DFT results

1. TaRu3Ge2 (space group P4/mmm), +1.6% uniaxial strain along [001]: PBEsol density of states within about 0.2 eV of the Fermi level 0.605 states/eV per atom, uniaxial stress, positive in tension 3.787 GPa
2. FeNiF6 (space group R-3): r2SCAN (remark: doubtful: the run may have ended in a false, metastable or unconverged electronic or spin state) density of states within about 0.2 eV of the Fermi level 0.492 states/eV per atom, spin polarisation near the Fermi level 100 %, largest spin moment on one atom 3.805 μB
3. 1T-PdSe2 (space group P-3m1), at 20 GPa: HSE12s density of states within about 0.2 eV of the Fermi level 0.289 states/eV per atom, mean Fermi velocity 6.724 10⁵ m/s
4. tetragonal Fe$_5$Ga$_2$Ni (space group #139): HSE06 density of states within about 0.2 eV of the Fermi level 0.337 states/eV per atom, spin polarisation near the Fermi level -28.69 %, largest spin moment on one atom 3.098 μB
5. cubic Na$_2$Rh (space group #225): PBEsol density of states within about 0.2 eV of the Fermi level 2.085 states/eV per atom, mean Fermi velocity 1.182 10⁵ m/s, spin polarisation near the Fermi level -69.71 %, largest spin moment on one atom 0.676 μB
6. tetragonal AuPt$_5$ (space group #123): BEEF-vdW density of states within about 0.2 eV of the Fermi level 1.554 states/eV per atom
7. hexagonal CrN (space group #187), lattice fixed to that of MoN: HSE06 density of states within about 0.2 eV of the Fermi level 0.145 states/eV per atom, spin polarisation near the Fermi level 100 %, largest spin moment on one atom 1.266 μB; vs observed: unstrained CrN (orthorhombic, Pnma): ordered moment 2.4 μB (for Cr)
8. PtPdNi2Si2 (space group P4mm): SCAN density of states within about 0.2 eV of the Fermi level 0.152 states/eV per atom
9. SrAu2Sn2 (space group P21/m): BEEF-vdW density of states within about 0.2 eV of the Fermi level 0.458 states/eV per atom
10. Ba2CuZnO4 (space group P4/mmm): vdW-DF-cx density of states within about 0.2 eV of the Fermi level 0.090 states/eV per atom
11. Sc3TiRh2 (space group P4mm): PBEsol density of states within about 0.2 eV of the Fermi level 1.467 states/eV per atom, shear modulus (Hill average) 30.12 GPa, Young's modulus (Hill average) 81.94 GPa, elastic constant C11 142.1 GPa, elastic constant C12 92.49 GPa, elastic constant C13 81.52 GPa
12. La2AlGa (space group Amm2): r2SCAN density of states within about 0.2 eV of the Fermi level 0.796 states/eV per atom, mean Fermi velocity 2.194 10⁵ m/s
13. orthorhombic MnNb$_5$ (space group #65): HSE12+SOC (remark: doubtful: it relaxed to a cell whose proportions differ from the given one's by over 8%) density of states within about 0.2 eV of the Fermi level 0.677 states/eV per atom
14. tetragonal CoNZn$_3$ (space group #123): r2SCAN+SOC density of states within about 0.2 eV of the Fermi level 0.255 states/eV per atom, largest spin moment on one atom 0.929 μB, largest orbital moment on one atom, in size 0.031 μB
15. tetragonal CuRuTa (space group #107): r2SCAN+SOC density of states within about 0.2 eV of the Fermi level 0.487 states/eV per atom, mean Fermi velocity 1.808 10⁵ m/s
16. Y2Au3Si (space group R-3m): r2SCAN+SOC density of states within about 0.2 eV of the Fermi level 0.511 states/eV per atom
17. tetragonal TaTi$_3$ (space group #139), lattice fixed to that of TaAl$_3$: rSCAN density of states within about 0.2 eV of the Fermi level 1.353 states/eV per atom, mean Fermi velocity 2.868 10⁵ m/s
18. hexagonal AsC$_2$SbY$_4$ (space group #187): BLYP density of states within about 0.2 eV of the Fermi level 0.315 states/eV per atom
19. cubic Hf$_2$RhRu (space group #225), lattice fixed to that of Ti$_2$RuRh: WC density of states within about 0.2 eV of the Fermi level 0.624 states/eV per atom, mean Fermi velocity 4.695 10⁵ m/s
20. WRuAl2 (space group I4/mmm), on the lattice of WRuNi2: LDA density of states within about 0.2 eV of the Fermi level 0.573 states/eV per atom, mean Fermi velocity 6.363 10⁵ m/s
21. monoclinic Au$_4$Bi$_4$SiSn (space group #6), (001) biaxial strain, ε = -0.75%: PBEsol density of states within about 0.2 eV of the Fermi level 0.468 states/eV per atom, energy relative to the unstrained cell 0.497 meV/atom, mean in-plane stress, positive in tension -0.427 GPa
22. orthorhombic AuLa$_2$Si (space group #47): PBEsol density of states within about 0.2 eV of the Fermi level 0.717 states/eV per atom, mean Fermi velocity 3.595 10⁵ m/s, shear modulus (Hill average) 21.32 GPa, Young's modulus (Hill average) 58.11 GPa, Drude plasma energy (mean over directions) 3.986 eV, resistivity times mean free path, ρλ (mean over directions) 16.68 10⁻¹⁶ Ω m²
23. trigonal CrGa$_2$O$_4$ (space group #164): LDA density of states within about 0.2 eV of the Fermi level 0.354 states/eV per atom, spin polarisation near the Fermi level 54.72 %, largest spin moment on one atom 3.033 μB
24. Rb2AuBr3Cl (space group Amm2): HSE06 density of states within about 0.2 eV of the Fermi level 0.445 states/eV per atom
25. trigonal Al$_3$As$_3$BSb (space group #156): SCAN density of states within about 0.2 eV of the Fermi level 0.065 states/eV per atom
26. orthorhombic Rh$_3$V$_2$ (space group #71), at 12 GPa: HSE06 density of states within about 0.2 eV of the Fermi level 0.652 states/eV per atom
27. orthorhombic AgAlNi (space group #63): HSE06 (remark: doubtful: it relaxed to a cell whose proportions differ from the given one's by over 8%) density of states within about 0.2 eV of the Fermi level 0.266 states/eV per atom
28. tetragonal Mo$_3$Ta$_2$Ti (space group #123): HSE06 density of states within about 0.2 eV of the Fermi level 0.887 states/eV per atom, elastic constant C11 314.4 GPa, elastic constant C12 154.5 GPa, elastic constant C13 199.6 GPa, elastic constant C33 270.9 GPa, elastic constant C44 -9.21 GPa
29. orthorhombic MoPd$_2$ (space group #71): HSE06 density of states within about 0.2 eV of the Fermi level 0.486 states/eV per atom, mean Fermi velocity 6.059 10⁵ m/s
30. ZrTiZn (space group I4mm), on the lattice of ZrTiAg: WC density of states within about 0.2 eV of the Fermi level 1.308 states/eV per atom, mean Fermi velocity 2.320 10⁵ m/s
31. orthorhombic MgNZr$_3$ (space group #47): r2SCAN density of states within about 0.2 eV of the Fermi level 0.500 states/eV per atom
32. Ag2CuZn (space group P4mm): r2SCAN+rVV10 density of states within about 0.2 eV of the Fermi level 0.262 states/eV per atom, mean Fermi velocity 11.81 10⁵ m/s, shear modulus (Hill average) 33.75 GPa, Young's modulus (Hill average) 92.84 GPa, elastic constant C11 158.8 GPa, elastic constant C12 97.54 GPa